Computed values

According to DFT-r2SCAN, GeSe₂O₆ (space group Pa3̄) has a mean Bader atomic volume of germanium of 5.9 Å^3, a mean Bader atomic volume of selenium of 15.0 Å^3 and a mean Bader atomic volume of oxygen of 13.8 Å^3. At the DFT-r2SCAN level, V5IrPt4 (space group P4/mmm) shows a mean Bader atomic volume of vanadium of 9.7 Å^3, a mean Bader atomic volume of iridium of 18.1 Å^3 and a mean Bader atomic volume of platinum of 18.6 Å^3.